Computed values

Q: What does r²SCAN+D3(BJ) give for a neutral Sc vacancy (site 2 of 3) in Sc5IrPt4 (P4/mmm) (40-atom cell)?
A: The density of states within about 0.4 eV of the Fermi energy is 0.536 states/eV per atom.